Calculated properties

GGA-PBEsol run on cubic InTe (Fm-3m, no. 225), (001)-oriented surface, 15.7 Å film finished: density of electronic states g(E) within roughly 0.2 eV on either side of the Fermi level = 0.488 states/eV per atom
LDA run on Pd (Fm-3m), (110) surface, 5.5 Å film (remark: doubtful: the average over energy may be far from the value at the Fermi level itself, and can even change the other way) finished: density of electronic states g(E) within roughly 0.2 eV on either side of the Fermi level = 2.226 states/eV per atom
GGA-PBE run on monoclinic VSnS2Se2 (C2/m, no. 12), 2D form, 2 layers finished: density of electronic states g(E) within roughly 0.2 eV on either side of the Fermi level = 0.495 states/eV per atom, spin polarization P close to the Fermi level = 54.76 %, largest local spin magnetic moment μ_spin = 0.951 Bohr magnetons
GGA-PBEsol run on orthorhombic Y2Ni2Ge (Immm, no. 71) finished: density of electronic states g(E) within roughly 0.2 eV on either side of the Fermi level = 0.745 states/eV per atom
GGA-PBE run on beta-MoB2, (11-20)-oriented surface, 9.1 Å film finished: density of electronic states g(E) within roughly 0.2 eV on either side of the Fermi level = 0.443 states/eV per atom
GGA-PBEsol run on orthorhombic Ta2TiC3 (Immm, no. 71) finished: density of electronic states g(E) within roughly 0.2 eV on either side of the Fermi level = 0.306 states/eV per atom
optB88-vdW run on tetragonal SrCu2Ge2 (I4/mmm, no. 139), (100)-oriented surface, 8.4 Å film (remark: doubtful) finished: density of electronic states g(E) within roughly 0.2 eV on either side of the Fermi level = 0.414 states/eV per atom
r²SCAN run on NiSi, (001) slab, about 11 Å thick finished: density of electronic states g(E) within roughly 0.2 eV on either side of the Fermi level = 0.350 states/eV per atom
GGA-PBE run on rhombohedral Nb2CN (R-3m, no. 166), (11-20)-oriented surface, 6.3 Å film finished: density of electronic states g(E) within roughly 0.2 eV on either side of the Fermi level = 0.606 states/eV per atom
SCC-DFTB (tight binding) run on 4H-Ag (P6_3/mmc, no. 194), (0001)-oriented surface, 16.4 Å film finished: density of electronic states g(E) within roughly 0.2 eV on either side of the Fermi level = 0.340 states/eV per atom
r2SCAN+D4 run on rhombohedral Hg2STe (R3m, no. 160) finished: density of electronic states g(E) within roughly 0.2 eV on either side of the Fermi level = 0.063 states/eV per atom
PW91 run on TiMn2Sn (Ama2), (100) surface, 4.4 Å film (remark: doubtful) finished: density of electronic states g(E) within roughly 0.2 eV on either side of the Fermi level = 0.993 states/eV per atom, spin polarization P close to the Fermi level = -36.56 %, largest local spin magnetic moment μ_spin = 3.107 Bohr magnetons
r²SCAN run on NbSi2, (0001) film, about 9 Å thick finished: density of electronic states g(E) within roughly 0.2 eV on either side of the Fermi level = 0.710 states/eV per atom
LDA run on rhombohedral Hf2TiSe6 (R-3, no. 148), 2D form, 2 layers (remark: doubtful) finished: density of electronic states g(E) within roughly 0.2 eV on either side of the Fermi level = 0.138 states/eV per atom
GGA-PBEsol run on MnP-type PtGe (Pnma), (001) surface, 9.1 Å film finished: density of electronic states g(E) within roughly 0.2 eV on either side of the Fermi level = 0.438 states/eV per atom
GGA-PBE run on orthorhombic WMo (Cmmm, no. 65), (100)-oriented surface, 7.9 Å film finished: density of electronic states g(E) within roughly 0.2 eV on either side of the Fermi level = 1.291 states/eV per atom
r²SCAN run on hexagonal PtPdSi (P-62m, no. 189), (10-10)-oriented surface, 22.4 Å film finished: density of electronic states g(E) within roughly 0.2 eV on either side of the Fermi level = 0.216 states/eV per atom
rev-vdW-DF2 run on TiVSi4 (P2/c), (001) surface, 11.5 Å film finished: density of electronic states g(E) within roughly 0.2 eV on either side of the Fermi level = 0.538 states/eV per atom
GGA-PBE run on trigonal TaNbN (P3m1, no. 156), (11-20)-oriented surface, 7.7 Å film finished: density of electronic states g(E) within roughly 0.2 eV on either side of the Fermi level = 0.622 states/eV per atom
GGA-PBEsol run on cubic VNiSi (F-43m, no. 216) finished: density of electronic states g(E) within roughly 0.2 eV on either side of the Fermi level = 1.324 states/eV per atom, mean Fermi velocity ⟨vF⟩ = 1.450 10⁵ m/s, spin polarization P close to the Fermi level = 77.56 %, largest local spin magnetic moment μ_spin = 0.741 Bohr magnetons
GGA-PBE run on rhombohedral In (R-3m, no. 166) finished: density of electronic states g(E) within roughly 0.2 eV on either side of the Fermi level = 0.421 states/eV per atom, mean Fermi velocity ⟨vF⟩ = 14.58 10⁵ m/s
GGA-PBEsol run on monoclinic NiCu3 (C2/m, no. 12) finished: density of electronic states g(E) within roughly 0.2 eV on either side of the Fermi level = 0.516 states/eV per atom, mean Fermi velocity ⟨vF⟩ = 5.075 10⁵ m/s
GGA-PBE run on Hf3Ti2N5 (C2/m), (100) surface, 9.1 Å film finished: density of electronic states g(E) within roughly 0.2 eV on either side of the Fermi level = 0.466 states/eV per atom
GGA-PBEsol run on Ta2GeTe (Imm2), (010) surface, 5.4 Å film finished: density of electronic states g(E) within roughly 0.2 eV on either side of the Fermi level = 0.745 states/eV per atom